{"formula": "CBrAs", "sg": "R3m", "case": "-0.5% (0001) biaxial strain", "xc": "r2SCAN+D3(BJ)", "directionally averaged hole effective mass (harmonic mean) [m0]": 1.052, "strain-induced change in total energy [meV per atom]": 0.078, "direction-averaged in-plane stress σip (positive for tension) [GPa]": -0.084}
{"formula": "Co6GaAl5", "sg": "Cmmm", "xc": "HSE06 hybrid DFT", "atomic volume [Å^3/atom]": 11.1}
{"formula": "Fe6NiPtN2", "sg": "P4/mmm", "case": "P4/mmm order with 67% unlike pairs", "xc": "DFT (PBEsol)", "atomic volume [Å^3/atom]": 10.6}
{"formula": "Y₃Ru₂In", "sg": "P4/mmm", "xc": "r2SCAN meta-GGA", "compression modulus [GPa]": 90}
{"formula": "HfZrMo₄O₁₆", "sg": "C2", "xc": "DFT (PBEsol)", "atomic volume [Å^3/atom]": 12.8}
{"formula": "NiPdGe₂O₈", "sg": "Imm2", "xc": "PET-MAD-S 1.6 (machine-learned potential)", "min. optical phonon freq. at Γ (imag. as negative) [cm-1]": 78.06}
{"formula": "HfRuBr6", "sg": "P-31m", "xc": "rev-vdW-DF2", "elastic stiffness constant C33 [GPa]": 60.13, "elastic stiffness constant C44 [GPa]": 6.59, "polycrystalline Poisson's ratio ν (Hill average)": 0.239}
{"formula": "In5Al3P4Sb4", "sg": "R3m", "xc": "PET-OMat-S+D3(BJ) (machine-learned potential)", "atomic volume [Å^3/atom]": 27.8}